DFT results

1. WMo (space group Cmmm, #65): LDA (remark: doubtful: it includes the strain energy of another functional's geometry) ΔH_f 0.00 eV atom⁻¹
2. MgCd4O5 (space group R3m, #160): PBE ΔH_f -1.28 eV atom⁻¹
3. Ge2Pb3C3Sn2 (space group R3m): PBEsol (remark: doubtful: it includes the strain energy of another functional's geometry) ΔH_f 0.99 eV atom⁻¹
4. CaAgGe (space group P-62m, #189): r2SCAN ΔH_f -0.45 eV atom⁻¹
5. Zn2SeTe (space group R3m): PBEsol (remark: doubtful: it includes the strain energy of another functional's geometry) ΔH_f -0.50 eV atom⁻¹
6. Ba2TiNbSe6 (space group P-3m1, #164): PBEsol ΔH_f -1.43 eV atom⁻¹
7. Sc5Ga2N7 (space group R-3m, #166): PET-MAD-S 1.6 (machine-learned potential) ΔH_f -1.64 eV atom⁻¹
8. NaLiTa2O6 (space group R32): BLYP ΔH_f -2.90 eV atom⁻¹